First-principles data

ordered CuBSe1.5S0.5 (C2) was studied in Boltzmann equation in r2SCAN, where its fraction of the phonon thermal conductivity carried by interband tunneling at 300 K (r2SCAN BTE) equals 2.00 %, its lattice thermal conductivity anisotropy κ_max/κ_min at 300 K (r2SCAN) equals 1.1, its lowest directional κL at 300 K (r2SCAN) equals 6.75 W/m-K, its r2SCAN average phonon linewidth-to-frequency ratio at 300 K equals 1.7 % and its average κL at 300 K (BTE, r2SCAN) equals 7.03 W/m-K.

Within Boltzmann equation in r2SCAN, BaLa2ZnS5 (I4/mcm) is found to have a fraction of the phonon thermal conductivity carried by interband tunneling at 300 K (r2SCAN BTE) of 18.24 %, a r2SCAN Boltzmann-transport lattice thermal conductivity anisotropy (highest/lowest direction) at 300 K of 1.01, a κ_lat along the lowest-conductivity axis (T = 300 K, BTE, r²SCAN) of 1.39 W/m-K, a mean relative spectral width of the phonon modes at 300 K from Boltzmann transport theory at the r²SCAN level of 3.43 % and an average κL at 300 K (BTE, r2SCAN) of 1.39 W/m-K.